r²SCAN molecular dynamics gives one impact of a neutral 35 eV Ar atom on non-crystalline Al₂O₃ with F, in reconstructed form (normal incidence, aimed at a point 0.1 Å from the middle of the widest gap between the top atoms, trajectory passing 0.39 Å from Al 1.4 Å below the top and 1.55 Å from O 0.9 Å below the top, slab at 0 K) (remark: one trajectory, not a mean; a learned potential made the glass) a kinetic energy of the remaining atoms at the end of the simulation (282 fs) of 7.24 eV, a final potential energy gain after 282 fs of 12.57 eV and an energy dissipated by the damping representing the surrounding solid by the end of the 282 fs run of 13.16 eV. HSE06 on r²SCAN geometries predicts that an O atom (bonded to 2 In and 2 Zn; 3.29 Å from the defect) at interstitial H (charge +1; as a hydroxyl; nearest metals Zn at 2.3 Å, Zn at 2.5 Å, Zn at 2.5 Å, Zn at 2.6 Å and Ga at 2.8 Å) in amorphous oxide with a metal composition of In:Ga:Zn = 2:1:3 (remark: such values missed their lab check; a learned potential made the glass) has a C_Q (e²qQ/h) of ¹⁷O of -2.72 MHz. r²SCAN gives Al occupying Ru sites at the coincidence-lattice interface of RuAl(110) against Ta-terminated TaN(0001) (WC structure) (most compressed Ru site substituted, 1.51 nm² of interface per antisite atom, supercell of 6:10 surface unit cells, rotated 24.7°, strain on TaN 1.6% and -0.5%) (remark: not checked against measurements; an idealized interface, with no sites tried inside the TaN) a segregation energy relative to a substitutional site in bulk RuAl (negative = favorable segregation) of 0.81 eV. r²SCAN gives a substitutional fluorine impurity (F_O) in amorphous In₂O₃ (at an O site with original In–O bond lengths of 2.12, 2.12, 2.18 and 2.25 Å) (remark: a learned potential made the glass; not checked against measurements; one site in one model) a Fermi level, counted upwards from the conduction band minimum, at which the ion takes two electrons and parts into a neutral O vacancy and a distant ion (charge +1) of 1.28 eV.